DFT results

[MACE-MPA-0 (machine-learned potential)] intermetallic Ba₂SrAg (Pnma, no. 62): formation energy from the elements = -0.1 eV atom⁻¹
[MS-PBEl] intermetallic Cu₃Al₅ (C2/m, no. 12): electronic density of states near the Fermi level (within about 0.2 eV) = 0.321 states/eV per atom